HISS run on Ra2PbTeO6 (Fm-3m), (110) slab, 9.2 Å thick film finished: ionisation energy = 5.53 eV